Calculated properties

DFT (r2SCAN) run on Rh2TlAs2 [Amm2, #38] finished: elongation ratio of the Wulff shape = 1.05, degree of flatness of the equilibrium particle shape = 5.93, surface area fraction of the dominant form on the equilibrium crystal shape = 73 %, ⟨γ⟩_Wulff = 0.32 J/m2, 5 nm particle formation energy = -0.300 eV atom⁻¹, degree of sphericity of the equilibrium crystal habit = 0.58
DFT (r2SCAN) run on vanadium(V) oxide [P4/n, #85] finished: elongation ratio of the Wulff shape = 1, degree of flatness of the equilibrium particle shape = 2.85, surface area fraction of the dominant form on the equilibrium crystal shape = 37 %, ⟨γ⟩_Wulff = 0.25 J/m2, 5 nm particle formation energy = -2.447 eV atom⁻¹, degree of sphericity of the equilibrium crystal habit = 0.78
r²SCAN+rVV10 run on CsHf8N10 [R3m, #160] finished: elongation ratio of the Wulff shape = 1, degree of flatness of the equilibrium particle shape = 4.6, surface area fraction of the dominant form on the equilibrium crystal shape = 72 %, ⟨γ⟩_Wulff = 0.87 J/m2, 5 nm particle formation energy = -1.673 eV atom⁻¹, degree of sphericity of the equilibrium crystal habit = 0.62
r²SCAN+rVV10 run on La4Zn2O [I4/mmm, #139] (remark: with most of the surface rearranged) finished: elongation ratio of the Wulff shape = 1, degree of flatness of the equilibrium particle shape = 1.09, ⟨γ⟩_Wulff = 1.02 J/m2, 5 nm particle formation energy = -0.832 eV atom⁻¹, degree of sphericity of the equilibrium crystal habit = 0.97
DFT (r2SCAN) run on Zr2GaC [P63/mmc] finished: elongation ratio of the Wulff shape = 1.19, degree of flatness of the equilibrium particle shape = 1, surface area fraction of the dominant form on the equilibrium crystal shape = 41 %, ⟨γ⟩_Wulff = 1.89 J/m2, 5 nm particle formation energy = -0.576 eV atom⁻¹, degree of sphericity of the equilibrium crystal habit = 0.94
DFT (r2SCAN) run on Sr3Ga2O6 [I4/mmm, #139] finished: elongation ratio of the Wulff shape = 1, degree of flatness of the equilibrium particle shape = 1.16, surface area fraction of the dominant form on the equilibrium crystal shape = 36 %, ⟨γ⟩_Wulff = 0.91 J/m2, 5 nm particle formation energy = -2.548 eV atom⁻¹, degree of sphericity of the equilibrium crystal habit = 0.91
DFT (r2SCAN) run on Sc3Ta2Pb2B8 [Pmmm, #47] finished: elongation ratio of the Wulff shape = 1.07, degree of flatness of the equilibrium particle shape = 4.5, surface area fraction of the dominant form on the equilibrium crystal shape = 69 %, ⟨γ⟩_Wulff = 0.89 J/m2, 5 nm particle formation energy = -0.618 eV atom⁻¹, degree of sphericity of the equilibrium crystal habit = 0.64
DFT (r2SCAN) run on ZrTi4N6 [Cmcm] finished: elongation ratio of the Wulff shape = 1.08, degree of flatness of the equilibrium particle shape = 1.01, surface area fraction of the dominant form on the equilibrium crystal shape = 35 %, ⟨γ⟩_Wulff = 1.73 J/m2, 5 nm particle formation energy = -1.683 eV atom⁻¹